Simulation summary

When V4Nb2MoWTe16 in Amm2 is calculated with rVV10, the formation energy is -0.2 eV per atom.
We ran r²SCAN on orthorhombic TiV₃O₈ in C222 and found that its formation energy is -2.8 eV per atom.
When Sc8C2O in C2/m is calculated with r²SCAN, the formation energy is -0.9 eV per atom.
When tetragonal LaSnSe in P4/nmm is calculated with BEEF-vdW (remark: doubtful: it includes the strain energy of another functional's geometry), the formation energy is -1.4 eV per atom.